compound & symmetry & system & functional & remark & result \\
\hline
Au2CuSi & P4/mmm & - & MACE-MPA-0 (machine-learned potential) & - & volume 15.9 Å3/atom \\
BaMgAu2Zn & I-4m2 & - & HSE06 & - & calculated energy gap 0.00 eV \\
Fe$_3$CoMn$_2$ & P4/mmm & P = 5 GPa & PBEsol & doubtful; without LO-TO splitting & highest Γ-point phonon frequency 289 cm^-1 \\
HfSnS$_4$ & P$\bar{3}$m1 & +0.5% biaxial strain parallel to (0001) & PBEsol on HSE06 bands+SOC & - & directionally averaged electron mobility at 300 K 53.73 cm² V⁻¹ s⁻¹; electron mobility (strain-plane average, 300 K) 63.16 cm² V⁻¹ s⁻¹; μ$_n$ (300 K, normal to strain plane) 34.88 cm² V⁻¹ s⁻¹; direction-averaged hole drift mobility at 300 K 15.03 cm² V⁻¹ s⁻¹; 300 K average hole mobility in the plane of the applied strain 8.001 cm² V⁻¹ s⁻¹ \\
hexagonal ZrP & - & - & MS-B86bl & - & ΔH$_f$ -1.43 eV atom⁻¹ \\
La$_2$CrMoO$_8$ & C2 & - & r2SCAN & doubtful & bulk elastic modulus 129 GPa \\
Hf$_2$GaN & R$\bar{3}$m & - & r2SCAN & - & ρ(300 K) 31.7 μΩ·cm \\
BeCdZn$_2$Te$_4$ & P$\bar{4}$m2 & - & r2SCAN & without LO-TO splitting & highest Γ-point phonon frequency 445 cm^-1 \\
GdTeSe$_2$O & P4/nmm & [100]–[001] shear strain: +3.6% & PBEsol+U & - & total magnetic moment per atom 1.40 μB per atom \\
Rb$_2$AsAgCl$_6$ & Fm$\bar{3}$m & - & CHGNet 0.3.0 (machine-learned potential) & - & volume 28.6 Å3/atom \\
InAu$_2$ZnAl & P3m1 & - & LDA & - & ΔH$_f$ -0.19 eV atom⁻¹ \\
BeCd$_4$Te$_5$ & I$\bar{4}$ & P = 2 GPa & r2SCAN & - & volume 30.9 Å3/atom \\